Simulation summary

Task: estimate the HISS result for a Si vacancy near the SiO2/Si0.5Ge0.5(001) interface (Si0.5Ge0.5 strained to Si) (4.9 Å from interface 1 on the Si0.5Ge0.5 side, at a site with 2 Ge and 2 Si nearest neighbours) (remark: one site in one model; a nearby site is lower; a lower state of another sort isn't counted; a broken-symmetry spin state; the same calculation in HSE06 missed its lab check).
Answer: 0/-1 CTL relative to the Si0.5Ge0.5 VBM 0.41 eV